HSE06 run on Y₁₅PbN₁₆ (Im-3m) (remark: doubtful) finished: highest spin moment of any atom = 0.104 μB
r²SCAN+rVV10 run on MgCr₂Te₄ (Fd-3m), neutral Cr monovacancy (VCr), relative to the pure elements, supercell of 28 atoms (remark: doubtful: it includes the strain energy of another functional's geometry) finished: E_f = 3.12 eV
r²SCAN+D3(BJ) run on Ti₆Sn₂O(111) surface (Fm-3m), film 4.8 angstroms in thickness finished: D(E) averaged from about 0.2 eV below to about 0.2 eV above E_F = 1.137 states/eV per atom
r²SCAN run on Ni5Si2 (Cccm), neutral Ni vacancy (12-fold site), 28-atom cell finished: average outward movement of the atoms coordinating the defect site = -0.056 Å, max. displacement of host atoms = 0.199 Å